Simulation summary

## interstitial O beneath the Si-terminated (10-11) surface of hexagonal MoSi2, 1.4 oxygen atoms per nm², in the most stable of the sites lying up to 2.15 Å under the surface
rev-vdW-DF2 results
remark: a host atom moved far off its site
height of O relative to the top atomic plane of the clean surface: -0.79 angstrom
nearest O–Si separation: 1.70 angstrom
nearest O–Mo separation: 2.08 angstrom
QTAIM charge of O: -1.36 e

## O/Pt(111) penetration TS, 5 O adatoms per cell (10.6 per nm²), the least tightly bound one between its lowest-energy adsorbed and absorbed (up to 2.15 Å deep) states, the rest staying on the surface
rev-vdW-DF2 results
remark: the layer reconstructs the surface, and other reconstructions may be lower
height of O relative to the top atomic plane of the clean surface: -0.12 angstrom
nearest O–Pt separation: 1.98 angstrom
distance from O to its nearest O neighbor in the adlayer: 2.57 angstrom
QTAIM charge of O: -0.70 e

## subsurface interstitial O under the Co/Si-terminated CoSi2(110) surface, the most weakly bound atom of an adsorbed layer of 4.9 O atoms/nm² (4 per cell), with the others left on the surface, most stable site 2.15 to 4.3 Å deep
rev-vdW-DF2 results
height of O relative to the top atomic plane of the clean surface: -2.76 angstrom
nearest O–Si separation: 1.70 angstrom
nearest O–Co separation: 1.97 angstrom
distance from O to its nearest O neighbor in the adlayer: 4.32 angstrom
QTAIM charge of O: -1.56 e

## atomic oxygen on Ir(111), 15.5 O/nm² adlayer (9 per cell), weakest-bound atom in its most stable position, in the presence of the other adatoms
rev-vdW-DF2 results
remark: metastable, as a structure with a displaced host atom lies lower
height of O relative to the top atomic plane of the clean surface: 1.36 angstrom
nearest O–Ir separation: 2.03 angstrom
distance from O to its nearest O neighbor in the adlayer: 2.73 angstrom

## subsurface interstitial O under the Al/Rh-terminated RhAl(110) surface, 1.3 O atoms/nm², most stable site 2.15 to 4.3 Å deep
rev-vdW-DF2 results
height of O relative to the top atomic plane of the clean surface: -2.75 angstrom
nearest O–Al separation: 1.82 angstrom
nearest O–Rh separation: 2.03 angstrom
QTAIM charge of O: -1.44 e

## Si-terminated TaSi2(10-12) with O at the transition state for inward diffusion, 10 O adatoms per cell (9.8 per nm²), the least tightly bound one between its lowest-energy adsorbed and absorbed (up to 2.15 Å deep) states, the rest staying on the surface
rev-vdW-DF2 results
remark: a whole plane shifted sideways, so it may depend on the slab's size
height of O relative to the top atomic plane of the clean surface: -0.19 angstrom
nearest O–Si separation: 1.70 angstrom
distance from O to its nearest O neighbor in the adlayer: 2.49 angstrom
QTAIM charge of O: -1.54 e